monoclinic ZrO2 (space group P21/c), Cl on O's site, charge +2, spin 1/2, on the O site with 3 Zr at a mean 2.09 Å, about C1 symmetry, nucleus: Zr with 6 O at 2.02 to 2.33 Å and 1 Cl at 2.45 Å, 2.33 Å from the atom with the most spin / DD-PBE0 on HSE06 geometries (remark: this charge is never the stable one; the isotropic part lacks core polarization) / axial ⁹¹Zr hyperfine coupling b (A∥ = a + 2b) -0.88 MHz